DFT results

dissociation step Al(CH3CH(CH2)CH3)I_ads → Al(CH3CH(CH2)CH3)_ads + I_ads at the Al/Sc-terminated (111) face of Al3Sc; rev-vdW-DF2; stretched Al-I bond length in the TS geometry (bond breaking) 3.34 Å; modulus of the imaginary harmonic frequency of the transition structure on a rigid slab 45 cm⁻¹; net atomic Bader charges summed over the adsorbate in the transition state -0.42 e; change in forward activation energy on including zero-point energy -0.01 eV